1. CuPt-ordered Ga$_{2}$AsP: r2SCAN+rVV10 modulus of rigidity (G) 53 GPa, E 130 GPa
2. W12O32N in Amm2: r²SCAN modulus of rigidity (G) 95 GPa, E 248 GPa